First-principles data

## single Ru adatom on the W(110) surface alloy with 25 at.% Pb in the outermost layer
r2SCAN+rVV10 results
remark: the adatom is metastable, as it's lower once it enters or rearranges the surface; the added element's arrangement is assumed
closest W separation at the energetically most favourable adsorption site: 2.45 angstrom
height h at the preferred adsorption site, above the top atom of the clean surface: 0.94 angstrom
Bader partial charge at the energetically preferred site: -0.63 e
magnitude of the adatom's Hirshfeld magnetic moment (spin only) at the lowest-energy site: 0.44 μ_B